Computed values

compound; space group; case; theory; result
tetragonal Si2 Sn1(100); I-4m2, #119; 8.3-Å-thick slab passivated with hydrogen; RPBE; ionization potential (IP) 4.49 eV
cubic ordered Nb3Al0.5Ga0.5; Pm-3, #200; Pb-for-Ga substitution, site fraction 1/4; PET-OMat-S (machine-learned potential); energy of substitution 1.08 eV
CoPtSi2; P21; (001) surface, 14.1 Å film; PBEsol; "mean nearest-neighbour distance 2.341 Å; z_max − z_min of the slab's atomic positions 13.19 Å; shortest interatomic distance 2.247 Å"
SnGeSb4Se8; -; sheet; LDA; formation energy per atom -0.20 eV atom⁻¹